Calculated properties

amorphous In-Ga-Zn oxide (In:Ga:Zn = 5:1:3), O atom (bonded to 4 In; 2.92 Å from the defect) at an O vacancy holding one H (charge -1; as H on metal; the missing O was bonded to 2 In, 1 Ga and 1 Zn; nearest metals Ga at 2.0 Å, In at 2.2 Å, In at 2.2 Å, Zn at 2.3 Å and In at 3.4 Å) by LAK on r2SCAN geometries (remark: such values missed their lab check; a learned potential made the glass; it may ionize in a larger cell; metals trap two of the electrons, and in HSE06 such forms are almost never as stable as charge +1) => ¹⁷O QCC (C_Q) -2.28 MHz